Computed values

[DFT-PBEsol] ordered Sc0.5In0.5N (R-3m), Ge substituting for N, biaxially strained by +1.2% in the (0001) plane ({111} in cubic notation), substituted fraction 1/14 (remark: doubtful: the moment doesn't fit the electron count, so bands are partly filled on this k-mesh): total magnetization of the cell = 0.868 μB, maximum site-projected spin moment = 0.189 μB
[rSCAN] K2CaC2O6 (R-3m), Al substituting for C, 25% Al (remark: doubtful: the moment doesn't fit the electron count, so bands are partly filled on this k-mesh): total magnetization of the cell = 0.875 μB, maximum site-projected spin moment = 0.271 μB
[DFT-PBEsol] Mg2SnSiN4 (I-4), neutral N vacancy, supercell of 32 atoms (remark: doubtful: the moment doesn't fit the electron count, so bands are partly filled on this k-mesh): total magnetization of the cell = 0.857 μB, maximum site-projected spin moment = 0.115 μB
[PBE+D3(BJ)] Al4TeSe2S (P3m1), Zn substituting for Al (site 4 of 4), +0.75% biaxial strain in the (0001) plane (indexed on the ordered cell), 1 in 16 (remark: doubtful: the moment doesn't fit the electron count, so bands are partly filled on this k-mesh): total magnetization of the cell = 0.585 μB, maximum site-projected spin moment = 0.029 μB
[DFT (r2SCAN)] calcite-type GaBO3 (R-3c), N substituting for O, 16.7% N: total magnetization of the cell = 1 μB, maximum site-projected spin moment = 0.610 μB
[RPBE] ordered Ga0.25Al0.75N (P3m1), C substituting for N (site 4 of 4), 25% C-doped, under +3% (0001) epitaxial strain (remark: doubtful): total magnetization of the cell = 0.234 μB, maximum site-projected spin moment = 0.134 μB
[DFT-PBE] GeSi5C6 (P3m1), neutral Cu in an interstitial position, supercell of 48 atoms (remark: doubtful): total magnetization of the cell = 0.449 μB, maximum site-projected spin moment = 0.020 μB
[DFT (r2SCAN)] InAl3N4 (P3m1), neutral Al vacancy (site 2 of 3), 32-atom cell: total magnetization of the cell = 3 μB, maximum site-projected spin moment = 0.535 μB